According to r2SCAN+rVV10, the reaction BH3(g) → BH2* + H* (dissociative adsorption; BH2 goes to the Sn atom and H to the Si atom) at the two atoms of one dimer (bare Si and bare Sn) on adsorbate-free Si(001)-(2×1) (2.36 nm² supercell) has a length of the newly formed B-Sn bond in the product of 2.20 Å and a length of the newly formed H-Si bond in the product of 1.50 Å.